compound; system; functional; remark; result
amorphous InGaZnO4; "Zn atom (neighbours O at 1.96, 1.97, 1.97 and 2.08 Å; H at 1.73 Å; nearest metal Zn at 2.79 Å; 1.73 Å from the defect) at interstitial H (charge 0; as H on metal; nearest metals Zn at 1.7 Å, Zn at 1.8 Å, In at 2.4 Å, Zn at 2.5 Å and In at 3.2 Å)"; LAK on r2SCAN geometries; "a learned potential made the glass; the isotropic part lacks core polarization; this form is never the stable one in HSE06"; "zinc-67 isotropic hyperfine constant -37.3 MHz; ⁶⁷Zn hyperfine coupling A_xx (smallest-magnitude principal value) -24.6 MHz; principal value of A(⁶⁷Zn) with the second-largest magnitude -34.8 MHz; ⁶⁷Zn HFC tensor principal value of greatest magnitude -52.4 MHz"
amorphous gallium zinc oxide with an atomic Ga:Zn ratio of 1:1; "Zn atom (neighbours O at 1.89, 1.95 and 2.01 Å; nearest metal Ga at 2.62 Å; 2.51 Å from the defect) at an O vacancy holding one H (charge 0; as H on metal; the missing O was bonded to 2 Ga and 1 Zn; nearest metals Ga at 1.6 Å, Ga at 1.9 Å, Zn at 2.5 Å, Zn at 3.0 Å and Zn at 3.3 Å)"; LAK on r2SCAN geometries; "not checked against measurements; a learned potential made the glass; the isotropic part lacks core polarization; this form is never the stable one in HSE06"; "zinc-67 isotropic hyperfine constant 105 MHz; ⁶⁷Zn hyperfine coupling A_xx (smallest-magnitude principal value) 91.0 MHz; principal value of A(⁶⁷Zn) with the second-largest magnitude 94.0 MHz; ⁶⁷Zn HFC tensor principal value of greatest magnitude 128 MHz"
amorphous indium gallium zinc oxide with an atomic ratio of In:Ga:Zn = 2:1:3; "Zn atom (neighbours O at 1.87, 1.98, 1.98 and 2.06 Å; nearest metal Zn at 2.60 Å; 4.36 Å from the defect) at interstitial H (charge 0; as H on metal; nearest metals Zn at 1.7 Å, Zn at 1.8 Å, Zn at 2.1 Å, Zn at 3.5 Å and Ga at 3.5 Å)"; HSE06 on r2SCAN geometries; "a learned potential made the glass; the structure isn't a minimum in HSE06; the isotropic part lacks core polarization; this form is never the stable one in HSE06"; "zinc-67 isotropic hyperfine constant -30.7 MHz; ⁶⁷Zn hyperfine coupling A_xx (smallest-magnitude principal value) -27.7 MHz; principal value of A(⁶⁷Zn) with the second-largest magnitude -28.2 MHz; ⁶⁷Zn HFC tensor principal value of greatest magnitude -36.1 MHz"
amorphous Ga-Zn oxide (Ga:Zn = 5:1); "Zn atom (neighbours O at 1.94, 1.94, 2.07 and 2.20 Å; nearest metal Ga at 3.12 Å; 2.19 Å from the defect) at an O vacancy (charge +1; the missing O was bonded to 3 Ga and 1 Zn; nearest metals Ga at 1.6 Å, Zn at 2.2 Å, Ga at 2.5 Å, Ga at 2.5 Å and Ga at 3.2 Å)"; LAK on r2SCAN geometries; "not checked against measurements; a learned potential made the glass; the isotropic part lacks core polarization; this form is never the stable one in HSE06"; "zinc-67 isotropic hyperfine constant 2.8 MHz; ⁶⁷Zn hyperfine coupling A_xx (smallest-magnitude principal value) 0.7 MHz; principal value of A(⁶⁷Zn) with the second-largest magnitude 2.1 MHz; ⁶⁷Zn HFC tensor principal value of greatest magnitude 5.6 MHz"
amorphous indium zinc oxide with an atomic In:Zn ratio of 1:3; "Zn atom (neighbours O at 1.93, 1.95 and 1.98 Å; nearest metal Zn at 2.85 Å; 1.58 Å from the defect) at an O vacancy (charge +1; the missing O was bonded to 1 In and 3 Zn; nearest metals Zn at 1.6 Å, In at 2.1 Å, Zn at 2.1 Å, Zn at 2.5 Å and Zn at 3.1 Å)"; DFT (r2SCAN); "not checked against measurements; a learned potential made the glass; it may ionize in a larger cell; the isotropic part lacks core polarization; this form is never the stable one in HSE06"; "zinc-67 isotropic hyperfine constant 143 MHz; ⁶⁷Zn hyperfine coupling A_xx (smallest-magnitude principal value) 136 MHz; principal value of A(⁶⁷Zn) with the second-largest magnitude 137 MHz; ⁶⁷Zn HFC tensor principal value of greatest magnitude 156 MHz"
amorphous indium zinc oxide with an atomic In:Zn ratio of 1:5; "Zn atom (neighbours O at 2.06, 2.07, 2.07, 2.11 and 2.23 Å; nearest metal Zn at 2.81 Å; 4.23 Å from the defect) at an O vacancy (charge +1; the missing O was bonded to 3 In; nearest metals In at 2.0 Å, In at 2.0 Å, In at 2.2 Å, Zn at 3.2 Å and Zn at 3.2 Å)"; DFT (r2SCAN); "not checked against measurements; a learned potential made the glass; it may ionize in a larger cell; the isotropic part lacks core polarization; this form is never the stable one in HSE06"; "zinc-67 isotropic hyperfine constant 9.2 MHz; ⁶⁷Zn hyperfine coupling A_xx (smallest-magnitude principal value) 8.4 MHz; principal value of A(⁶⁷Zn) with the second-largest magnitude 8.8 MHz; ⁶⁷Zn HFC tensor principal value of greatest magnitude 10.3 MHz"
amorphous gallium zinc oxide with an atomic Ga:Zn ratio of 1:5; "Zn atom (neighbours O at 1.94, 1.95, 1.98 and 2.02 Å; nearest metal Zn at 2.90 Å; 4.73 Å from the defect) at an O vacancy holding one H (charge 0; as H on metal; the missing O was bonded to 1 Ga and 3 Zn; nearest metals Ga at 1.6 Å, Zn at 2.0 Å, Zn at 2.1 Å, Zn at 2.8 Å and Ga at 3.2 Å)"; LAK on r2SCAN geometries; "not checked against measurements; a learned potential made the glass; the isotropic part lacks core polarization; this form is never the stable one in HSE06"; "zinc-67 isotropic hyperfine constant 7.8 MHz; ⁶⁷Zn hyperfine coupling A_xx (smallest-magnitude principal value) 7.2 MHz; principal value of A(⁶⁷Zn) with the second-largest magnitude 7.3 MHz; ⁶⁷Zn HFC tensor principal value of greatest magnitude 8.7 MHz"
amorphous indium gallium zinc oxide with an atomic ratio of In:Ga:Zn = 1:2:1; "Zn atom (neighbours O at 1.96, 1.99, 2.04 and 2.11 Å; nearest metal Ga at 2.96 Å; 4.58 Å from the defect) at an O vacancy (charge +1; the missing O was bonded to 1 In and 2 Ga; nearest metals Ga at 1.8 Å, Ga at 2.3 Å, In at 3.3 Å, In at 3.3 Å and Ga at 3.5 Å)"; DFT (r2SCAN); "not checked against measurements; a learned potential made the glass; the isotropic part lacks core polarization; this form is never the stable one in HSE06"; "zinc-67 isotropic hyperfine constant 9.9 MHz; ⁶⁷Zn hyperfine coupling A_xx (smallest-magnitude principal value) 9.6 MHz; principal value of A(⁶⁷Zn) with the second-largest magnitude 10.0 MHz; ⁶⁷Zn HFC tensor principal value of greatest magnitude 10.2 MHz"
amorphous In-Ga-Zn oxide (In:Ga:Zn = 1:1:2); "Zn atom (neighbours O at 1.92, 1.99, 2.06 and 2.11 Å; H at 1.67 Å; nearest metal Zn at 2.82 Å; 1.67 Å from the defect) at interstitial H (charge 0; as H on metal; nearest metals Zn at 1.7 Å, Zn at 1.7 Å, Ga at 2.7 Å, Zn at 3.1 Å and In at 3.2 Å)"; LAK on r2SCAN geometries; "a learned potential made the glass; the structure isn't a minimum in HSE06; the isotropic part lacks core polarization; this form is never the stable one in HSE06"; "zinc-67 isotropic hyperfine constant -50.5 MHz; ⁶⁷Zn hyperfine coupling A_xx (smallest-magnitude principal value) -38.9 MHz; principal value of A(⁶⁷Zn) with the second-largest magnitude -41.3 MHz; ⁶⁷Zn HFC tensor principal value of greatest magnitude -71.4 MHz"
amorphous indium gallium zinc oxide with an atomic ratio of In:Ga:Zn = 1:3:6; "Zn atom (neighbours O at 1.92, 1.96 and 1.96 Å; nearest metal Zn at 3.02 Å; 1.78 Å from the defect) at an O vacancy (charge +1; the missing O was bonded to 1 Ga and 3 Zn; nearest metals Zn at 1.8 Å, Ga at 1.8 Å, Zn at 2.4 Å, Zn at 2.7 Å and Zn at 3.3 Å)"; HSE06 on r2SCAN geometries; "not checked against measurements; a learned potential made the glass; the isotropic part lacks core polarization; this form is never the stable one in HSE06"; "zinc-67 isotropic hyperfine constant 86.4 MHz; ⁶⁷Zn hyperfine coupling A_xx (smallest-magnitude principal value) 78.6 MHz; principal value of A(⁶⁷Zn) with the second-largest magnitude 81.5 MHz; ⁶⁷Zn HFC tensor principal value of greatest magnitude 99.2 MHz"
amorphous indium gallium zinc oxide with an atomic ratio of In:Ga:Zn = 1:3:2; "Zn atom (neighbours O at 1.92, 1.95, 1.98 and 1.99 Å; nearest metal Ga at 2.86 Å; 4.09 Å from the defect) at an O vacancy holding one H (charge 0; as H on metal; the missing O was bonded to 3 Ga; nearest metals Ga at 1.7 Å, Ga at 2.0 Å, Ga at 2.1 Å, Ga at 3.4 Å and Ga at 3.6 Å)"; HSE06 on r2SCAN geometries; "not checked against measurements; a learned potential made the glass; the isotropic part lacks core polarization; this form is never the stable one in HSE06"; "zinc-67 isotropic hyperfine constant 13.0 MHz; ⁶⁷Zn hyperfine coupling A_xx (smallest-magnitude principal value) 12.3 MHz; principal value of A(⁶⁷Zn) with the second-largest magnitude 12.5 MHz; ⁶⁷Zn HFC tensor principal value of greatest magnitude 14.2 MHz"
amorphous indium zinc oxide with an atomic In:Zn ratio of 1:2; "Zn atom (neighbours O at 1.88, 1.90 and 1.97 Å; H at 1.66 Å; nearest metal Zn at 2.77 Å; 1.66 Å from the defect) at interstitial H (charge 0; as H on metal; nearest metals Zn at 1.7 Å, In at 2.2 Å, Zn at 2.3 Å, Zn at 2.7 Å and In at 3.2 Å)"; DFT (r2SCAN); "a learned potential made the glass; the structure isn't a minimum in HSE06; the isotropic part lacks core polarization; this form is never the stable one in HSE06"; "zinc-67 isotropic hyperfine constant -55.2 MHz; ⁶⁷Zn hyperfine coupling A_xx (smallest-magnitude principal value) -31.6 MHz; principal value of A(⁶⁷Zn) with the second-largest magnitude -59.5 MHz; ⁶⁷Zn HFC tensor principal value of greatest magnitude -74.4 MHz"
amorphous In-Ga-Zn oxide (In:Ga:Zn = 4:2:3); "Zn atom (neighbours O at 1.90, 1.90 and 2.07 Å; nearest metal In at 2.89 Å; 2.14 Å from the defect) at an O vacancy (charge +1; the missing O was bonded to 1 In, 1 Ga and 1 Zn; nearest metals In at 1.5 Å, Zn at 2.1 Å, Zn at 2.8 Å, Ga at 3.2 Å and Ga at 3.4 Å)"; DFT (r2SCAN); "not checked against measurements; a learned potential made the glass; the isotropic part lacks core polarization; this form is never the stable one in HSE06"; "zinc-67 isotropic hyperfine constant 54.5 MHz; ⁶⁷Zn hyperfine coupling A_xx (smallest-magnitude principal value) 48.6 MHz; principal value of A(⁶⁷Zn) with the second-largest magnitude 51.7 MHz; ⁶⁷Zn HFC tensor principal value of greatest magnitude 63.3 MHz"
amorphous In-Ga-Zn oxide (In:Ga:Zn = 1:1:4); "Zn atom (neighbours O at 1.91, 1.94, 1.97 and 2.08 Å; nearest metal Zn at 2.92 Å; 3.63 Å from the defect) at interstitial H (charge 0; as H on metal; nearest metals Zn at 1.8 Å, Zn at 1.9 Å, Zn at 2.9 Å, Zn at 2.9 Å and Ga at 3.2 Å)"; LAK on r2SCAN geometries; "a learned potential made the glass; the isotropic part lacks core polarization; this form is never the stable one in HSE06"; "zinc-67 isotropic hyperfine constant -4.7 MHz; ⁶⁷Zn hyperfine coupling A_xx (smallest-magnitude principal value) -1.9 MHz; principal value of A(⁶⁷Zn) with the second-largest magnitude -5.4 MHz; ⁶⁷Zn HFC tensor principal value of greatest magnitude -6.8 MHz"
amorphous indium gallium zinc oxide with an atomic ratio of In:Ga:Zn = 2:1:1; "Zn atom (neighbours O at 1.91, 1.97, 1.97 and 2.06 Å; H at 1.80 Å; nearest metal Ga at 2.93 Å; 1.8 Å from the defect) at interstitial H (charge 0; as H on metal; nearest metals Zn at 1.8 Å, Zn at 1.9 Å, In at 2.0 Å, Zn at 2.4 Å and Ga at 3.2 Å)"; HSE06 on r2SCAN geometries; "a learned potential made the glass; the isotropic part lacks core polarization; this form is never the stable one in HSE06"; "zinc-67 isotropic hyperfine constant -30.5 MHz; ⁶⁷Zn hyperfine coupling A_xx (smallest-magnitude principal value) -17.6 MHz; principal value of A(⁶⁷Zn) with the second-largest magnitude -33.1 MHz; ⁶⁷Zn HFC tensor principal value of greatest magnitude -40.7 MHz"
amorphous gallium zinc oxide with an atomic Ga:Zn ratio of 1:2; metal with the most spin at an O vacancy (charge +1); DFT (r2SCAN); "not checked against measurements; a learned potential made the glass; the isotropic part lacks core polarization; such forms are almost never the stable ones; some sites may ionize in a larger cell; some sites aren't minima in HSE06"; "isotropic ⁶⁷Zn hyperfine coupling (mean over 8 sites where that is Zn) 298 MHz; isotropic ⁶⁷Zn hyperfine coupling (lowest of 8 sites where that is Zn) 184 MHz; isotropic ⁶⁷Zn hyperfine coupling (highest of 8 sites where that is Zn) 544 MHz; scatter (1σ) of the isotropic ⁶⁷Zn hyperfine coupling (over 8 sites where that is Zn) 113 MHz"
amorphous In-Ga-Zn oxide (In:Ga:Zn = 2:1:2); "Zn atom (neighbours O at 1.91, 1.93 and 1.95 Å; nearest metal Zn at 2.88 Å; 2.29 Å from the defect) at an O vacancy (charge +1; the missing O was bonded to 2 In and 1 Zn; nearest metals In at 2.0 Å, In at 2.1 Å, Zn at 2.3 Å, Zn at 2.9 Å and Ga at 3.6 Å)"; LAK on r2SCAN geometries; "not checked against measurements; a learned potential made the glass; it may ionize in a larger cell; the isotropic part lacks core polarization; this form is never the stable one in HSE06"; "zinc-67 isotropic hyperfine constant 29.0 MHz; ⁶⁷Zn hyperfine coupling A_xx (smallest-magnitude principal value) 25.6 MHz; principal value of A(⁶⁷Zn) with the second-largest magnitude 25.9 MHz; ⁶⁷Zn HFC tensor principal value of greatest magnitude 35.6 MHz"
amorphous indium zinc oxide with an atomic In:Zn ratio of 5:1; "Zn atom (neighbours O at 1.97, 2.02, 2.07 and 2.08 Å; H at 1.70 Å; nearest metal Zn at 2.76 Å; 1.7 Å from the defect) at an O vacancy holding two H (charge +1; as two H on metals; the missing O was bonded to 3 In; nearest metals In at 2.1 Å, In at 2.1 Å, In at 2.2 Å, Zn at 3.3 Å and Zn at 3.4 Å)"; HSE06 on r2SCAN geometries; "a learned potential made the glass; the structure isn't a minimum in HSE06; the isotropic part lacks core polarization; this form is never the stable one in HSE06"; "zinc-67 isotropic hyperfine constant -60.3 MHz; ⁶⁷Zn hyperfine coupling A_xx (smallest-magnitude principal value) -46.8 MHz; principal value of A(⁶⁷Zn) with the second-largest magnitude -56.4 MHz; ⁶⁷Zn HFC tensor principal value of greatest magnitude -77.6 MHz"
amorphous In-Zn oxide (In:Zn = 1:1); "Zn atom (neighbours O at 1.93, 1.93 and 1.93 Å; nearest metal In at 2.95 Å; 1.82 Å from the defect) at an O vacancy (charge +1; the missing O was bonded to 3 In and 1 Zn; nearest metals Zn at 1.8 Å, In at 2.1 Å, In at 2.1 Å, In at 2.9 Å and In at 3.1 Å)"; LAK on r2SCAN geometries; "not checked against measurements; a learned potential made the glass; it may ionize in a larger cell; the isotropic part lacks core polarization; this form is never the stable one in HSE06"; "zinc-67 isotropic hyperfine constant 136 MHz; ⁶⁷Zn hyperfine coupling A_xx (smallest-magnitude principal value) 125 MHz; principal value of A(⁶⁷Zn) with the second-largest magnitude 128 MHz; ⁶⁷Zn HFC tensor principal value of greatest magnitude 155 MHz"
amorphous gallium zinc oxide with an atomic Ga:Zn ratio of 2:1; "Zn atom (neighbours O at 2.07, 2.07, 2.09, 2.11 and 2.22 Å; nearest metal Zn at 2.95 Å; 4.59 Å from the defect) at an O vacancy (charge +1; the missing O was bonded to 3 Ga; nearest metals Ga at 1.9 Å, Ga at 2.1 Å, Ga at 2.4 Å, Ga at 2.8 Å and Zn at 3.1 Å)"; LAK on r2SCAN geometries; "not checked against measurements; a learned potential made the glass; the isotropic part lacks core polarization; this form is never the stable one in HSE06"; "zinc-67 isotropic hyperfine constant 14.8 MHz; ⁶⁷Zn hyperfine coupling A_xx (smallest-magnitude principal value) 14.1 MHz; principal value of A(⁶⁷Zn) with the second-largest magnitude 14.3 MHz; ⁶⁷Zn HFC tensor principal value of greatest magnitude 16.1 MHz"